Calculated properties

hybrid DFT (HSE06) gives the (0 1 0) facet of Pb3CdSeTe3 [Cm, #8] (6.6 Å thick layer) a calculated bandgap energy of 1.04 eV. HISS predicts that the (10-10) facet of Hf6ZnSn2 [P-62m, #189] (13.2 Å thick layer) has a calculated bandgap energy of 0.00 eV. HISS gives the (0 1 0) facet of ZrSb [Cmcm, #63] (10.4 Å thick layer) a calculated bandgap energy of 0.00 eV. r²SCAN+SOC gives TaNb4Mo5 [P4/mmm, #123] a calculated bandgap energy of 0.00 eV.